Simulation summary

diffusion of the pair of substitutional Si and a vacancy on Ru sites along the Σ3 (112)[1-10] symmetric tilt grain boundary in CsCl-type RuAl was studied in DFT-r2SCAN (remark: not checked against measurements; the defect's lowest form includes an antisite, and might come apart), where its ΔE_seg (reference: same defect in bulk RuAl, negative = segregation favored) equals -1.35 eV. diffusion of the interstitial O along the coincidence interface of RuAl(110) with Ti(0001) (surface cell ratio 10:18, misorientation 5.3°, Ti strain ε1 = -2.2%, ε2 = -4.2%) was studied in DFT-PBEsol (remark: the same calculation in r2SCAN missed its lab check; an idealized interface; the defect probably lies lower away from the interface), where its ΔE_seg (reference: same defect in bulk RuAl, negative = segregation favored) equals -3.08 eV. Within DFT-PBEsol, diffusion of the interstitial O along the coincidence interface of RuAl(110) with Ti-terminated TiN(111) (13:21 coincidence cell, rotation angle 11.3°, TiN strained by 1.7% and -1.2%) (remark: the same calculation in r2SCAN missed its lab check; an idealized interface) is found to have a ΔE_seg (reference: same defect in bulk RuAl, negative = segregation favored) of -2.33 eV.